Calculated properties

r2SCAN gives a beryllium dopant on a gallium site in ordered Ga₀.₁₂₅Al₀.₈₇₅N in Cm (ordered phase of the alloy) a Be–N nearest-neighbour bond length for charge 0 of 1.71 Å, a displacement of Be from the lattice site in charge state 0 of 0.39 Å, a Be–N nearest-neighbour bond length for charge -1 of 1.83 Å and a displacement of Be from the lattice site in charge state -1 of 0.01 Å.